DFT results

According to LDA, elemental ruthenium(0001) (6.4 Å thick layer) has a surface energy of 3.11 J/m².
According to PBEsol, marcasite-type ruthenium diantimonide(010) (16.7 Å thick layer) has a surface energy of 1.34 J/m².